Formula & Space group & Method & Result \\
\hline
Ba2 F2 Ir1 Rh1 Sb2 & #115 & r2SCAN & density 7.748 g/cm³; mean distance to the nearest neighbour 2.631 Å; mean distance from Rh to its 4 nearest neighbours 2.609 Å; mean distance from Ir to its 4 nearest neighbours 2.609 Å \\
Pt2 Ti3 V3 & #155 & r2SCAN & density 9.709 g/cm³; mean distance to the nearest neighbour 2.517 Å; lattice constant a 6.925 Å; lattice constant c 8.482 Å; mean distance from Ti to its 14 nearest neighbours 2.847 Å; mean distance from V to its 14 nearest neighbours 2.844 Å \\
Zr4N4AtI3 & Fmm2 & HSE06+D3 & density 5.623 g/cm³; mean distance to the nearest neighbour 2.419 Å; lattice constant a 7.469 Å; lattice constant b 8.184 Å; lattice constant c 19.55 Å; mean distance from At to its 2 nearest neighbours 3.038 Å \\
Nb2 Ta1 Ti1 Zn12 & #139 & r2SCAN & density 8.441 g/cm³; mean distance to the nearest neighbour 2.745 Å; lattice constant a 5.508 Å; lattice constant c 15.55 Å; mean distance from Ta to its 12 nearest neighbours 2.749 Å; mean distance from Ti to its 12 nearest neighbours 2.748 Å \\